| compound | space group | method | remark | result |
|---|---|---|---|---|
| SrO$_4$Br$_2$ | #68 | PET-OMAD-S+D3(BJ) (machine-learned potential) | - | atomic volume 16 Å³/atom |
| Zn$_7$Se$_3$Te$_4$ | #160 | PET-MAD-S 1.6 (machine-learned potential) | - | lowest zone-center optical phonon frequency (negative if imaginary) 26.17 cm-1 |
| WNi2 | Immm | DFT-PBEsol | without LO-TO splitting | maximum zone-center phonon frequency (no LO-TO splitting) 269 cm-1 |
| alpha-NiS | P63/mmc | DFT-r2SCAN | - | mean density of states in a window of roughly ±0.2 eV centred on E$_F$ 0.626 states/eV per atom |